{"compound": "Fe2CoB2", "space_group": "P4/mbm", "method": "r²SCAN, harmonic", "lowest zone-center optical phonon frequency from r2SCAN (imaginary modes shown as negative) [cm^-1]": 183, "r2SCAN frequency of the highest-lying Γ phonon before the LO-TO correction [cm^-1]": 745, "r2SCAN frequency of the softest cell-doubling mode (imaginary shown as negative) [cm^-1]": 129, "largest imaginary phonon frequency (r2SCAN, given as negative, 0 if none) [cm^-1]": 0, "phonon cutoff frequency from r2SCAN [cm^-1]": 745, "first moment of the normalized r2SCAN phonon density of states [cm^-1]": 358}
{"compound": "Zr2Se3", "space_group": "R-3", "system": "(2-1-13) surface", "method": "r2SCAN", "electron work function [eV]": 4.30}